Simulation summary

compound; space group; case; functional; remark; result
TiSi; #62; unsupported 1.75-nm-thick nanosheet with (001) faces, made, 28 atomic layers, both surfaces Si/Ti-terminated and cleaved 1.13 Å above the next Si/Ti layer; RPBE on rescaled r2SCAN geometries; -; density of states at the Fermi level 0.528 states/(eV atom)
Ta; #229; random substitution of tantalum by nickel, 12.0 defects per 100 lattice sites; PBEsol; -; density of states at the Fermi level 1.0 states/(eV atom)
NbAs; #109; unsupported 1.13-nm-thick nanosheet with (112) faces, made, 10 atomic planes, different top and bottom terminations (top: Nb), ordered array of 3.2 N adatoms per nm² on the upper surface; r²SCAN; "magnetic here, unlike the bulk, perhaps spuriously; functionals differ widely on its moments"; density of states at the Fermi level (per atom of the conductor) 0.290 states/(eV atom)
Al; #225; random substitution of aluminum by ruthenium, 2.9 defects per 100 lattice sites; PBEsol; -; density of states at the Fermi level 0.39 states/(eV atom)
Al₃Ni₂; #164; unsupported Ø 0.47 nm nanowire with [101̄0] axial orientation, made, wire stoichiometry Al₅Ni₄, 9 atoms in the 1D unit cell; PBEsol on rescaled r2SCAN geometries; "partly reconstructed from the ideal cut; functionals differ widely on its moments; its moments gain little, and may vanish with more k-points"; density of states at the Fermi level 0.784 states/(eV atom)
ZrSi₂; #63; unsupported Ø 0.83 nm nanowire with [100] axial orientation, made, wire stoichiometry Zr₄Si₈, 12 atoms in the 1D unit cell; RPBE on rescaled r2SCAN geometries; partly reconstructed from the ideal cut; density of states at the Fermi level 0.297 states/(eV atom)
Ru; P63/mmc; randomly placed Zr atoms on Ru sites, 3.1 per 100 lattice sites; r2SCAN on PBEsol geometries; -; density of states at the Fermi level 0.76 states/(eV atom)
OsSi; #221; unsupported Ø 0.94 nm nanowire with [100] axial orientation, made, wire stoichiometry Os₈Si₈, 16 atoms in the 1D unit cell; RPBE on rescaled r2SCAN geometries; "functionals differ widely on its moments; its moments gain little, and may vanish with more k-points"; density of states at the Fermi level 0.788 states/(eV atom)
W; #229; unsupported 1.12-nm-thick nanosheet with (110) faces, made, slab of 5 atomic layers, ordered F adlayer (7 atoms/nm²) on the top surface; PBEsol + non-self-consistent spin-orbit coupling on rescaled r2SCAN geometries; -; density of states at the Fermi level (per atom of the conductor) 0.612 states/(eV atom)
CoSi₂; #225; random distribution of interstitial carbon, 2.9 per 100 lattice sites, initial site selected by a machine-learning potential; r2SCAN on PBEsol geometries; "the interstitials may not be on their most stable site; not fully relaxed"; density of states at the Fermi level 0.24 states/(eV atom)
AlNi; #221; random substitution of aluminum by argon, concentration 6% on the aluminum sublattice, 2.8 per 100 sites overall; r2SCAN on PBEsol geometries; many defects may have changed form on relaxing; density of states at the Fermi level 0.41 states/(eV atom)
MoP; #187; unsupported 3.02-nm-thick nanosheet with (0001) faces, made, 19-atomic-layer slab, Mo termination on both surfaces, ordered H overlayer adsorbed on the upper one at a coverage of 5.5 atoms/nm²; PBEsol + non-self-consistent spin-orbit coupling on rescaled r2SCAN geometries; -; density of states at the Fermi level (per atom of the conductor) 0.531 states/(eV atom)
TaN; #225; unsupported 0.47-nm-thick nanosheet with (110) faces, made, 3-layer slab; RPBE on rescaled r2SCAN geometries; functionals differ widely on its moments; density of states at the Fermi level 0.577 states/(eV atom)
Au; #225; unsupported 1.19-nm-thick nanosheet with (111) faces, made, slab of 5 atomic layers, ordered H adlayer (6.8 atoms/nm²) on the top surface; PBEsol + non-self-consistent spin-orbit coupling on rescaled r2SCAN geometries; -; density of states at the Fermi level (per atom of the conductor) 0.318 states/(eV atom)
TiSi₂; #70; random substitution of titanium by vanadium, concentration 36% on the titanium sublattice, 11.9 per 100 sites overall; LDA on PBEsol geometries; -; density of states at the Fermi level 0.24 states/(eV atom)
non-crystalline Ru₃₆Al₅₄C₁₀; -; formed by rapid cooling of the melt; r2SCAN on PBEsol geometries; "some light atoms bonded to each other; not fully relaxed; a learned potential made the glass"; density of states at the Fermi level 0.32 states/(eV atom)
AlNb₃; #223; random substitution of niobium by aluminum, concentration 8% on the niobium sublattice, 6.2 per 100 sites overall; r2SCAN on PBEsol geometries; -; density of states at the Fermi level 1.0 states/(eV atom)
Nb; Im-3m; free-standing 1.54 nm diameter [110] nanowire, 48 atoms per repeat; RPBE on rescaled r2SCAN geometries; "functionals differ widely on its moments; its moments gain little, and may vanish with more k-points"; density of states at the Fermi level 1.48 states/(eV atom)
AlSc; #221; unsupported 0.95-nm-thick nanosheet with (110) faces, made, 4-layer slab; RPBE on rescaled r2SCAN geometries; -; density of states at the Fermi level 0.626 states/(eV atom)
Mo; Im-3m; randomly placed Ag atoms on Mo sites, 3.0 per 100 lattice sites; r2SCAN on PBEsol geometries; -; density of states at the Fermi level 0.54 states/(eV atom)
TaSi₂; #180; unsupported 0.43-nm-thick nanosheet with (101̄1) faces, made, 11-layer slab, Si-terminated on both sides, outermost Si–Si interlayer spacing 0.67 Å before relaxation; PBEsol on rescaled r2SCAN geometries; functionals differ widely on its moments; density of states at the Fermi level 0.891 states/(eV atom)
non-crystalline Ta₃₀Si₄₅C₂₅; -; formed by rapid cooling of the melt; LDA on PBEsol geometries; "some light atoms bonded to each other; not fully relaxed; a learned potential made the glass"; density of states at the Fermi level 0.36 states/(eV atom)
Pd2Si; P-62m; free-standing 1.68 nm thick (10-10) film, 21 atomic layers, both faces Pd-terminated and cut 0.34 Å above the next Si layer; RPBE on rescaled r2SCAN geometries; -; density of states at the Fermi level 0.229 states/(eV atom)
Rh; Fm-3m; randomly placed W atoms on Rh sites, 2.9 per 100 lattice sites; LDA on PBEsol geometries; -; density of states at the Fermi level 1.2 states/(eV atom)
RuSi; #221; random substitution of silicon by chlorine, concentration 12% on the silicon sublattice, 6.1 per 100 sites overall; r2SCAN on PBEsol geometries; -; density of states at the Fermi level 0.29 states/(eV atom)
AlCu₃; #59; unsupported 0.64-nm-thick nanosheet with (010) faces, made, a shorter than b, 5 atomic layers, Al/Cu-terminated on both faces; PBEsol on rescaled r2SCAN geometries; -; density of states at the Fermi level 0.485 states/(eV atom)
non-crystalline Mo₃₆Si₅₄O₁₀; -; formed by rapid cooling of the melt; LDA on PBEsol geometries; "its elements have begun to separate, so it may depend on the cell's size; a learned potential made the glass"; density of states at the Fermi level 0.44 states/(eV atom)